DFT results

Formula, Symmetry, System, Method, Remark, Result
aluminum arsenide, -, "carbon replacing arsenic next to tellurium replacing arsenic, charge 0, Cs symmetry, local vibrational mode: the 11th highest of 13 found about its light atoms, mostly of atoms other than the defect's C, in a phonon gap", DFT (r2SCAN), "its lab check passed, but had no case like this; further local modes may be missing", harmonic vibrational frequency shift on substituting ¹³C for the defect's ¹²C -1.1 1/cm
clean Si(001)-2×1, -, "band of the Si-H stretch of SiH bonded to Ge and two Si (one mode per cell) at the reacting site after the step Ge2H6(g) → Ge2H5* + H* (at the two atoms of one dimer (bare Si and bare Ge)), 2.4 nm² cell", r2SCAN+rVV10, not checked against measurements; the product may have lower forms, infrared intensity per cell for polarization perpendicular to the surface 15 km/mol
magnesia, -, "fluorine replacing oxygen next to scandium replacing magnesium, charge +1, spin 1/2, about C2v symmetry, nucleus: Mg with 6 O at 2.10 to 2.13 Å, 2.97 Å from the atom with the most spin, mean of 2 alike", PBEsol on HSE06 geometries, -, ²⁵Mg nuclear quadrupole coupling constant 1.29 MHz; Voronoi spin population of the atom 0.010 electrons
"aminated monoclinic HfO2(001), with 3.8 bridging NH2 and 3.8 bridging OH per nm²", -, "band of the O-H stretch of hydrogen-bonded OH bonded to two Hf (3 modes per cell) at the reacting site before the step N-H* + HfCl4 → N-HfCl3* + HCl, 1.1 nm² cell", r2SCAN+rVV10, such values missed their lab check in r2SCAN+rVV10, minimum harmonic wavenumber among the band's modes 3069 1/cm; harmonic vibrational frequency of the band's highest mode 3082 1/cm
the aqueous cleavage of the Sn-O bond of Sn(OH)3-OSn(OH)3 (a cluster model of SnO2) by HO2⁻ (keeping its O-O bond), -, "3 further explicit waters, etchant at 1 mol/L, a path on which the metal first binds the new group", PBE0-D3(BJ)/SMD//B3LYP-D4, "this method missed its lab check; the change with temperature is unreliable; rough, as its top isn't a saddle; the metal has fewer neighbors than in many solids, so may react far more easily than its film; the metal may hold too few waters; ωB97M-V's barriers on metals are below measured ones; forms with a further bridge, which can be much lower, were left out", base-10 logarithm of the per-bond Eyring rate in s⁻¹ at 80 °C and an etchant concentration of 1 mol L⁻¹ 6.9
"bare CoSi2(111), ending in a Si-Co-Si trilayer", -, "ordered monolayer of the carboxylic acid C13H26O2 (R-COOH → RCOO* + ½ H2, R = dodecyl), packing density 5.47 molecules/nm², 2 per supercell", rev-vdW-DF2, this kind of calculation missed its lab check; such changes were mostly too negative; includes a rearrangement of the surface, work function change upon coating -1.93 eV
zinc-blende GaP, F-43m, "interstitial Ga, net spin 0 μB at charge +3 and 1 μB at charge +2", DFT (r2SCAN), one charge would lose its carrier to a band; such values missed their lab check, emission FWHM at 0 K for electron capture in charge state +3 0.15 eV
[Cu(C7H5O3)(OH)]- in aqueous media, -, "linear, singlet, ligand bound by 1 carboxyl O, protonated at phenolic O; ligand, in any protonation state: salicylate", ωB97M-V/SMD//B3LYP-D4 with no outer waters, -, intrinsic atomic orbital partial charge on copper 0.67 e; intrinsic atomic orbital charge on the salicylate ligand -0.85 e; OH ligand charge (IAO) -0.82 e; IAO charge on the most positive H 0.389 e
NH2O⁻-induced Ge–Ge cleavage of GeH(OH)2-GeH3 in water (cluster model for Ge), -, "1 M etchant, 3 more waters treated explicitly, associative channel", ωB97M-V/C-PCM//B3LYP-D4, this method missed its lab check; ωB97M-V's barriers for Ge and SiGe are far above those from measured etch rates, "effective activation Gibbs energy at 25 °C (maximum rise above the lowest preceding minimum, reactants included) 61.9 kJ mol⁻¹; base-10 logarithm of the per-bond Eyring rate in s⁻¹ at 25 °C and an etchant concentration of 1 mol L⁻¹ 2.0"
H-terminated Ge(110), -, "reaction Si2H6(g) + H* → Si2H5* + H2(g) (exchange with a surface group; the molecule's Si atom gives one of its own H atoms to the leaving group, and takes the surface's) at a surface Ge atom, 1.36 nm² slab cell", r2SCAN+rVV10, -, product-state bond length of the newly formed Si–Ge bond 2.39 Å; product-state bond length of the newly formed Si–H bond 1.49 Å
a-In–Ga–Zn–O with cation ratio In:Ga:Zn = 1:3:2, -, "O atom (bonded to 2 Ga and 1 Zn; 3.73 Å from the defect) at an O vacancy with one H 3.9 Å away (charge -1; as H on metal; the missing O was bonded to 1 Ga and 3 Zn; the metals nearest to the vacant site are Ga at 1.6 Å, Zn at 1.6 Å, Ga at 2.0 Å, Ga at 3.2 Å and Ga at 3.3 Å)", LAK on r2SCAN geometries, "such values missed their lab check; a learned potential made the glass; it may ionize in a larger cell; metals trap two of the electrons, and in HSE06 such forms are almost never as stable as charge +1", ¹⁷O quadrupolar coupling constant C_Q 4.87 MHz
wurtzite GaN, P63mc, "In on Ga's site next to a vacancy of Ga, charge -2, spin 1/2, about Cs symmetry, nucleus: N with 4 Ga at 1.94 to 1.97 Å, 2.96 Å from the atom with the most spin, mean of 2 alike", hybrid DFT (HSE06), -, smallest-magnitude principal value of the ¹⁴N hyperfine tensor 3.17 MHz; ¹⁴N principal hyperfine coupling constant (middle by magnitude) 3.21 MHz; largest-magnitude principal component of the nitrogen-14 hyperfine interaction 9.97 MHz; core-polarization contribution to the ¹⁴N isotropic hyperfine coupling constant -2.12 MHz
rutile GeO2, P42/mnm, "Al on Ge's site, net spin 1 μB at charge 0 and 0 μB at charge -1", HSE06 + one-dimensional multiphonon theory, "from an extrapolated curve; near or past the s-wave limit, so it only shows fast capture; such values missed their lab check badly, and real capture can be far faster", "direct multiphonon hole capture cross-section at 300 K, charge state -1 6.5e-14 cm²; direct multiphonon hole capture cross-section at 150 K, charge state -1 4.4e-14 cm²; direct multiphonon hole capture cross-section at 450 K, charge state -1 9.4e-14 cm²; C_p (300 K, direct multiphonon capture, defect charge q = -1 before capture) 6.7e-07 cm³/s; activation energy of the hole capture cross section near 300 K for charge state -1 0.02 eV"
AlSc, Pm-3m, "unsupported (110) film with a thickness of 0.72 nm, made, 3-monolayer film, J ∥ [001], 300 K", RPBE on rescaled r2SCAN geometries, not checked against measurements, ballistic electrical conductance per unit transverse length 6.33 G₀/nm; ballistic electrical conductance divided by cross-section area 0.678 ×10¹⁵ S/m²; (G_bal/A)/(G_bal/A)_bulk 1.79; σ/σ_bulk (same constant τ) 1.35
amorphous InGaO_x (In/Ga = 2/1), -, "O atom (bonded to 2 In and 1 Ga at 1.80 to 2.32 Å), defect-free, melt-quenched sample 3", LAK on r2SCAN geometries, such values missed their lab check; a learned potential made the glass, ¹⁷O quadrupolar coupling constant C_Q 4.21 MHz
O interstitial near the amorphous HfO2/amorphous Al2O3 interface, -, "a-Al2O3 side, 4.9 Å from interface 1, nearest neighbors 2 Al and 1 O (q = 0), 3 Al (q = -2)", hybrid DFT (HSE06), one site in one model; the defect moves or rebonds away from this site; not converged with the cell's size; its depth differs with its charge; this method missed its lab check, 0/-2 CTL referenced to the VBM of amorphous HfO2 2.13 eV; depth of the (0/-2) defect level below the conduction band edge of amorphous HfO2 3.43 eV; 0/-2 CTL referenced to the VBM of amorphous Al2O3 2.09 eV; depth of the (0/-2) defect level below the conduction band edge of amorphous Al2O3 3.35 eV
amorphous InZnO_x (In/Zn = 1/3), -, "In atom (bonded to 5 O; 3.84 Å from the defect) at interstitial H (charge +1; as a hydroxyl; nearest metals Zn at 2.4 Å, In at 2.5 Å, Zn at 2.5 Å, In at 2.6 Å and Zn at 3.0 Å)", DFT (r2SCAN), "not checked against measurements; a learned potential made the glass; without the cell's charged background, about 0.2 eV higher per unit of positive charge; with the core hole its sign may differ", "ΔE_B(In 1s, initial state) with respect to the pristine-film In average 0.17 eV; initial-state In 1s core-level binding energy shift relative to the same atom in the defect-free structure -0.01 eV"
vitreous GeSe2, -, "reaction Ge-Se + HCl → Ge-Cl + H-Se of one molecule with one Ge-Se bond, for one 2.44 Å Ge–Se bond chosen for its low-energy transition state, attacked Ge coordinated by 2 Se, leaving Se by 2 Ge, Ge–Se–Ge angle 94°", PBE0-D3(BJ) on r2SCAN+rVV10 geometries, a learned potential made the glass; the attacked bond doesn't fully break, calculated zone-centre energy gap of the cell at the reaction's saddle point 2.33 eV; calculated HOMO–LUMO gap of the product cell at Γ 2.51 eV
Si on Ga's site in free-standing monolayer GaTe, -, -, hybrid DFT (HSE06), such values missed their lab check, (+/0) thermodynamic transition level above the valence band edge 1.64 eV; donor ionization energy (+/0) 0.53 eV; defect level ε(+1/0) with respect to the vacuum level -4.09 eV; acceptor ionization energy (0/−) 1.96 eV; (0/−) thermodynamic transition level below the conduction band edge 0.21 eV; defect level ε(0/-1) with respect to the vacuum level -3.77 eV
"O vacancy with extra NH, near the a-SiO2/a-InGaZnO4 interface", -, "d_int = 6.4 Å (in a-InGaZnO4, from interface #1)", HISS, one site in one model; the passivant doesn't stay bonded at the defect; a nearby site is lower; a lower state of another sort isn't counted; includes a wider rearrangement of the stack; an unsure charge correction; the same calculation in HSE06 missed its lab check, +6/+3 CTL referenced to the VBM of amorphous InGaZnO4 1.94 eV
layered hexagonal (held flat) Al0.67Sc0.33N with Mg on 4.17% of the cation sites and Hf on 4.17% of the cation sites, -, "stress-free, one quasi-random Al28Sc16Hf2Mg2N48 cell", r2SCAN+rVV10, -, average Bader charge of Al 2.51 e; average Bader charge of Sc 1.88 e; average Bader charge of Hf 2.35 e; average Bader charge of Mg 1.70 e; average Bader charge of N -2.26 e
amorphous InZnO_x (In/Zn = 5/1), -, "O atom (bonded to 3 In at 2.07 to 2.12 Å), defect-free, melt-quenched sample 7", LAK on r2SCAN geometries, such values missed their lab check; a learned potential made the glass, ¹⁷O quadrupolar coupling constant C_Q 5.39 MHz
"•N≡Si2Ga dangling bond with an added H, near the interface of Si3N4 on polar-face GaN", -, "1.3 Å deep in a-Si3N4 on Ga-face GaN (0001), interface 1", hybrid DFT (HSE06), one site in one model; a lower structure may be missing; a form with H as a separate proton is probably lower; not checked against measurements, "H binding energy, E_F at the top of the GaN valence band, reference interstitial H 1.8 Å into amorphous Si3N4, positive when bound -2.21 eV"
a-In–Ga–Zn–O with cation ratio In:Ga:Zn = 2:1:2, -, "O atom (bonded to 3 In and 1 Zn at 1.96 to 2.19 Å), defect-free, melt-quenched sample 6", r2SCAN with semicore states, such values missed their lab check; a learned potential made the glass, ¹⁷O quadrupolar coupling constant C_Q 1.95 MHz